DFT results

CaCu5-type ThIr$_{5}$ was studied in r²SCAN, where its 6d-projected electron count per Th site in the occupied bands equals 2.7, its DOS-weighted average of E − E$_{F}$ over occupied Th 6d states equals -3.18 eV, its 5f-projected electron count per Th site in the occupied bands equals 0.6, its DOS-weighted average of E − E$_{F}$ over occupied Th 5f states equals -1.82 eV, its 5d-projected electron count per Ir site in the occupied bands equals 7.9 and its DOS-weighted average of E − E$_{F}$ over occupied Ir 5d states equals -3.10 eV.
Cu$_{4}$Zn$_{3}$Ga [P4/mmm, #123] was studied in r²SCAN, where its mean net atomic charge of Cu from Bader analysis equals -0.18 e, its mean net atomic charge of Zn from Bader analysis equals 0.19 e and its mean net atomic charge of Ga from Bader analysis equals 0.14 e.
BaPdSi [P213] was studied in r²SCAN, where its real dielectric function ε$_{1}$(633 nm) equals 6.8 and its absorptive part ε$_{2}$ of the complex permittivity for 633 nm light equals 18.
Sc8CoZn3 [P63mc] was studied in r²SCAN, where its absorptive part ε$_{2}$ of the interband dielectric function averaged from 800 to 2500 nm equals 30.
BaRh$_{2}$Al$_{9}$ [P6/mmm, #191] was studied in r²SCAN, where its density of states at the Fermi energy equals 0.13 per eV per atom.
Within r2SCAN+rVV10, HgH [Fddd, #70] is found to have a N(E$_{F}$) including spin-orbit coupling of 0.08 per eV per atom.
BaSrCa$_{2}$Zn [P4/mmm, #123] was studied in r²SCAN, where its interband part of Im ε(ω) at a photon energy of 0.5 eV equals 44, its interband part of Im ε(ω) at a photon energy of 0.75 eV equals 41, its interband part of Im ε(ω) at a photon energy of 1 eV equals 30, its interband part of Im ε(ω) at a photon energy of 1.25 eV equals 16, its interband part of Im ε(ω) at a photon energy of 1.5 eV equals 11 and its interband part of Im ε(ω) at a photon energy of 2 eV equals 6.2.
ZrAg2Au [I-4m2] was studied in r²SCAN, where its energy width ΔE of the hyperbolic window equals 0.00 eV and its absorptive part ε$_{2}$ of the interband dielectric function averaged from 800 to 2500 nm equals 36.
FeCo$_{2}$Pt$_{6}$ [C2/m, #12] was studied in r²SCAN, where its magnitude of the Fe spin magnetic moment with spin-orbit coupling equals 3.42 μB, its magnitude of the Co spin magnetic moment with spin-orbit coupling equals 2.20 μB and its total m$_{s}$ (with SOC) equals 9.28 μB per formula unit.
Within r²SCAN, Co$_{3}$Ru [P6$_{3}$/mmc, #194] is found to have an interband part of Im ε(ω) at a photon energy of 0.5 eV of 101, an interband part of Im ε(ω) at a photon energy of 0.75 eV of 55, an interband part of Im ε(ω) at a photon energy of 1 eV of 44, an interband part of Im ε(ω) at a photon energy of 1.25 eV of 42, an interband part of Im ε(ω) at a photon energy of 1.5 eV of 45 and an interband part of Im ε(ω) at a photon energy of 2 eV of 33.
SrLa$_{4}$Bi$_{5}$ [Immm, #71] was studied in r2SCAN+rVV10, where its maximum ρλ over the transport axes equals 56.6 ×10⁻¹⁶ Ω m².
Within r2SCAN+rVV10, MgIn$_{4}$Bi$_{2}$ [Cmmm, #65] is found to have an energy width ΔE of the hyperbolic window of 0.00 eV and an absorptive part ε$_{2}$ of the interband dielectric function averaged from 800 to 2500 nm of 43.
Within r²SCAN, CaZrTeO$_{6}$ [P$\bar{3}$1c, #163] is found to have a formation enthalpy of -2.52 eV per atom.
Within r²SCAN, V2Rh6Pt [C2/m] is found to have a mean net atomic charge of V from Bader analysis of 1.29 e, a mean net atomic charge of Rh from Bader analysis of -0.32 e and a mean net atomic charge of Pt from Bader analysis of -0.69 e.
Within r²SCAN, SrPt$_{2}$Ga [R$\bar{3}$m, #166] is found to have a d$_{NN}$(Pt–Ga) of 2.55 Å, a d$_{NN}$(Sr–Pt) of 3.21 Å and a d$_{NN}$(Sr–Ga) of 3.29 Å.
Rb$_{2}$TlTaS$_{4}$ [I$\bar{4}$, #82] was studied in r2SCAN+rVV10, where its energy separation ΔE to the next valence band equals 0.86 eV.
Y$_{2}$CoPdGe$_{4}$ [Amm2, #38] was studied in r²SCAN, where its Y 4d contribution to N(E$_{F}$) in states per eV per Y atom equals 0.45, its Co 3d contribution to N(E$_{F}$) in states per eV per Co atom equals 0.70, its Pd 4d contribution to N(E$_{F}$) in states per eV per Pd atom equals 0.18, its Ge 4s contribution to N(E$_{F}$) in states per eV per Ge atom equals 0.042 and its Ge 4p contribution to N(E$_{F}$) in states per eV per Ge atom equals 0.22.
Within HSE, CdBeTe$_{2}$ [Pmn2$_{1}$, #31] is found to have a theoretical lowest direct bandgap of 2.30 eV, a theoretical band-gap energy (incl. SOC) of 2.09 eV and a theoretical min. direct gap (incl. SOC) of 2.09 eV.
Within r²SCAN, 193Ir Mössbauer spectroscopy of Nb$_{2}$V$_{3}$Ir [P6$_{3}$/mmc, #194] is found to have a δ(Ir) relative to metallic Ir of 2.28 mm/s.
RuHCl6 [C2/m] was studied in r2SCAN+rVV10, where its E$_{hull}$ equals 31 meV per atom, its E$_{coh}$ per atom equals 2.77 eV per atom and its volumetric mass density equals 2.95 g/cm^3.
CaNiGa$_{5}$ [P4/mmm, #123] was studied in r²SCAN, where its atomic volume equals 17.2 Å³/atom.
C$_{10}$H$_{12}$Se$_{4}$ [P2$_{1}$/c, #14] was studied in HSE, where its theoretical lowest direct bandgap equals 3.92 eV and its theoretical band-gap energy (incl. SOC) equals 3.93 eV.
Within r²SCAN, CaLa5Au6 [Immm] is found to have an interband part of Im ε(ω) at a photon energy of 3 eV of 3.6 and an interband part of Im ε(ω) at a photon energy of 5 eV of 8.8.
Within r²SCAN, LaScMgSn2 [I-4m2] is found to have an incompressibility of 60 GPa.
K$_{2}$HfTiO$_{5}$ [Cmc2$_{1}$, #36] was studied in r2SCAN shifted to the HSE06 gap, where its direct absorption onset at α = 1 μm⁻¹ equals 5.46 eV, its theoretical absorption onset energy minus bandgap equals 0.08 eV, its direct absorption onset at α = 10 μm⁻¹ equals 5.66 eV, its direct-transition absorption coefficient α(589 nm) equals 0.00 per μm and its limiting efficiency of a 0.5-micrometre-thick solar cell based on the direct absorption spectrum equals 0.0 %.
C15b Laves phase CaMgNi$_{4}$ was studied in r²SCAN, where its incompressibility equals 117 GPa.
Within r²SCAN, Sr3Ce2UN6 [C2/m] is found to have an ω$_{p}$ of 0.55 eV, a Fermi-surface rms average of v$_{F}$ of 0.52 ×10⁵ m/s, a ρλ of 95.2 ×10⁻¹⁶ Ω m², a minimum unscreened plasma frequency of 0.52 eV, a max. plasma freq. of 0.58 eV and an electrical resistivity times electron mean free path (ρ·λ) for transport along the best axis of 88.0 ×10⁻¹⁶ Ω m².
Within r2SCAN+rVV10, Tl$_{2}$CuCl$_{2}$F$_{2}$ [Cmce, #64] is found to have a conduction-band effective mass of 11.00 m₀.
Within r2SCAN+rVV10, Ag$_{3}$TeSe$_{3}$Cl [R3m, #160] is found to have an electron DOS mass m$_{de}$ of 0.86 m₀, an effective density of states at the conduction band edge at 300 K of 2e+19 per cm³, an energy separation to the next conduction band of 0.13 eV, an effective mass of a hole (m*$_{h}$) of 0.77 m₀, a valence-band density-of-states effective mass of 0.72 m₀ and a 300 K effective density of valence-band states N$_{V}$ of 1.5e+19 per cm³.
Tl$_{2}$Ca$_{3}$I$_{8}$ [C2/m, #12] was studied in r2SCAN+rVV10, where its 6s-projected electron count per Tl site in the occupied bands equals 2.0, its DOS-weighted average of E − E$_{VBM}$ over occupied Tl 6s states equals -3.77 eV, its 6p-projected electron count per Tl site in the occupied bands equals 0.9, its 5p-projected electron count per I site in the occupied bands equals 5.6 and its DOS-weighted average of E − E$_{VBM}$ over occupied I 5p states equals -1.35 eV.
RbCeHgTe$_{3}$ [Cmcm, #63] was studied in r2SCAN+rVV10, where its conduction-band effective mass equals 0.31 m₀.
TlTbW$_{2}$O$_{8}$ [C2/c, #15] was studied in r2SCAN shifted to the HSE06 gap, where its refractive index at 589 nm in a direction 57° from the a axis equals 2.27, its n(589 nm) at 16° from c equals 2.29 and its refractive index n$_{b}$ at 589 nm equals 2.34.